{"formula": "interstitial H in amorphous In-Ga-Zn oxide (In:Ga:Zn = 2:2:1)", "case": "charge -1, as a hydroxyl whose O is bonded to Ga at 1.90 Å, Ga at 2.03 Å, with the next O 1.78 Å from H", "xc": "DFT (r2SCAN)", "remark": "a learned potential made the glass; this method's wavenumbers just missed their lab check", "harmonic O–H bond-stretching wavenumber [cm⁻¹]": 3243, "d(O–H) [Å]": 0.989, "Bader charge of H [e]": 0.62}